When the (101) surface plane of Sr5AgZn4 (P4/mmm, No. 123) (11.2 Å film) is calculated with DFT-HSE06 (remark: doubtful: it includes the strain energy of another functional's geometry), the surface energy σ is 0.7 J/m².
When the (110) surface of Zr (Fm-3m) (7.9 Å film) is calculated with DFT-HSE06 (remark: doubtful: it includes the strain energy of another functional's geometry), the surface energy σ is 1.7 J/m². Experimentally, Zr (α (hcp), P63/mmc) has a mean surface energy of 1.9 J/m².
We ran DFT (LDA) on the (010) surface plane of CoPS (P2_1/c, No. 14) (5.3 Å film) and found that its surface energy σ is 1.8 J/m².
We ran SCAN+rVV10 on the (010) surface plane of Au3Sb2 (Ibam, No. 72) (22.7 Å film) (remark: doubtful: it includes the strain energy of another functional's geometry) and found that its surface energy σ is 0.7 J/m².
When the (100) surface plane of CaTi2Ga4 (I4/mmm, No. 139) (3.4 Å film) is calculated with PET-OMat-S (machine-learned potential), the surface energy σ is 1.4 J/m².
We ran MACE-MPA-0 (machine-learned potential) on the (10-10) surface plane of NiZn2Al6 (P-62m, No. 189) (6.0 Å film) and found that its surface energy σ is 0.8 J/m².
We ran SevenNet-0 (machine-learned potential) on the (11-20) surface plane of MgHf2C (R-3m, No. 166) (4.9 Å film) and found that its surface energy σ is 1.7 J/m².
When the (100) surface plane of CuInGa3 (P2_1/m, No. 11) (11.9 Å film) is calculated with DFT (LDA) (remark: doubtful: it includes the strain energy of another functional's geometry), the surface energy σ is 0.9 J/m².
When the (11-20) surface of YScSe2 (R3m) (9.6 Å film) is calculated with r2SCAN+SOC (remark: doubtful: it includes the strain energy of another functional's geometry), the surface energy σ is 1.0 J/m².
When the (110) surface plane of LaZn4 (Cmcm, No. 63) (5.3 Å film) is calculated with DFT-r2SCAN, the surface energy σ is 1.0 J/m².
When the (11-20) surface of TaW3N4 (P-6m2) (7.2 Å film) is calculated with r2SCAN+SOC (remark: doubtful: it includes the strain energy of another functional's geometry), the surface energy σ is 2.1 J/m².
When the (100) surface of InAlSe2 (P-1) (14.8 Å film) is calculated with DFT-PBEsol, the surface energy σ is 0.5 J/m².